formula & symmetry & theory & remark & result \\
\hline
MgZr2Rh2 & Immm & DFT (r2SCAN) & - & ΔE_f -0.65 eV atom⁻¹ \\
BaCsSe4U & Cmcm & r²SCAN+rVV10 & - & magnitude of the U spin magnetic moment with spin-orbit coupling 1.17 μB \\
LaMgRh2Ga2 & P-3m1 & DFT (r2SCAN) & metallic, and in good metals electrons carry most of the heat & bulk-to-shear modulus ratio 2.26; speed of longitudinal sound waves 4.67 km/s; transverse sound velocity 2.46 km/s; Debye-averaged speed of sound 2.75 km/s; Θ_D 307 K; minimum lattice thermal conductivity 0.75 W/(m·K) \\
CoIr3 & P63/mmc & DFT (r2SCAN) & - & imaginary dielectric function ε_2 (interband only) at 3 eV 22; imaginary dielectric function ε_2 (interband only) at 5 eV 8.0 \\
Ru2TaGe & I4/mmm & DFT (r2SCAN) & - & color coordinate L* 77; CIELAB red-green coordinate a* 0.00; b* (CIELAB color) -4; C* 4 \\
ClEuHO & P63mc & r²SCAN shifted to the HSE06 gap & - & calculated absorption edge offset above E_g 0.68 eV; photon energy at which the direct absorption coefficient reaches 10 μm⁻¹ 3.37 eV; linear absorption coefficient (direct transitions, 589 nm) 0.00 per μm; ideal PCE at 0.5 μm absorber thickness (direct transitions only) 4.3 % \\
AuGe3La3 & Imm2 & DFT (r2SCAN) & - & n(Ge 4s) per atom summed over filled states 1.4; centre of gravity of the occupied Ge 4s states with respect to the Fermi energy -8.47 eV; n(Ge 4p) per atom summed over filled states 2.9; centre of gravity of the occupied Ge 4p states with respect to the Fermi energy -2.44 eV \\
Cr2O8Zr & P-3m1 & r²SCAN+rVV10 & - & basal-plane hole effective mass 3.3 m_0; c-axis hole mass m_h,c 4.7 m_0 \\